First-principles data

When randomly placed Ti atoms on Al sites in cubic NiAl [Pm-3m] (2.8 per 100 lattice sites, or 6% of the Al sites) is calculated with PBEsol, the rms displacement u_rms of atoms from their lattice sites is 0.02 Å and the maximum principal strain of any cell against the equal-volume ideal crystal, uncertainty up to 2 percentage points is 0.4 %.